First-principles data

HSE06 on r²SCAN geometries run on a-InGaZnO (In:Ga:Zn = 2:1:3), In atom (bonded to 5 O; to 6 O without the defect; 2.45 Å from the defect) at an O vacancy holding two H (charge +2; as one H on metal and a hydroxyl; the missing O was bonded to 1 In and 2 Zn; nearest metals Zn at 1.9 Å, In at 2.2 Å, Zn at 2.4 Å, In at 3.1 Å and Zn at 3.6 Å) (remark: such values missed their lab check, which had only other elements; a learned potential made the glass; the sign means little, as η is near 1) finished: ¹¹⁵In NMR quadrupolar coupling parameter C_Q = 95 MHz
RPBE on r²SCAN geometries run on TiN (Fm-3m), Fe on N's site, rich limits set by the pure elements or spontaneous vacancies, ignoring other compounds (remark: not checked against measurements) finished: Fe impurity formation energy in the Ti-rich limit, referenced to bulk Fe = 3.87 eV, Fe impurity formation energy in the N-rich limit, referenced to bulk Fe = 5.63 eV
transition-state theory on HSE06-D3(BJ)//r²SCAN+rVV10 run on Cu₂O(100) with a bridging OH density of 5.6 nm⁻², as a model of the native oxide on Cu, reaction [C2H5O]* + Ru(tmm)(CO)3 → [C2H5O]Ru(tmm)(CO)2* + CO (Ru(tmm)(CO)3 = tricarbonyl(trimethylenemethane)ruthenium) at a full inhibitor layer of ethanol (bound by EtOH + OH* → C2H5O* + H2O; 5.6 per nm²), less one molecule per cell,, 10 Pa gas pressure, 1.43 nm² cell (remark: not checked against measurements; a higher saddle may lie on the way; a surface atom is drawn up, over an unknown barrier; an unconfirmed saddle; with estimated vibrations) finished: log k (base 10, k in s⁻¹) for the surface reaction from the adsorbed state at 250 °C = -21.0
r²SCAN-D4//rev-vdW-DF2 run on HgCl₂ (solid), Pnma molecular crystal, 4 f.u. per primitive cell (remark: the same calculation in rev-vdW-DF2 missed its lab check on differences between like compounds) finished: electronic sublimation energy (no vibrational corrections) = 81.9 kJ/mol, enthalpy of sublimation at 298 K = 78.3 kJ/mol, ΔE_disp (D4 part of the static sublimation energy) = 24.6 kJ/mol